When the band of the Mo-Cl stretch of Cl bonded to Mo (mixed with the skeletal bend at Mo bonded to three Cl and two O; one mode per cell) at the reacting site before the step O-MoOCl3* + H2S → O-MoOCl2(SH)* + HCl (earlier: MoOCl4 binds at O-H and loses Cl as HCl) on α-cristobalite SiO₂(101) surface with 4.9 single silanol groups per nm² (1.6 nm² surface cell) is calculated with r2SCAN+rVV10 (remark: less sure, as it couples to atoms that were held), the portion of the band attributable to the stated motion is 46 %.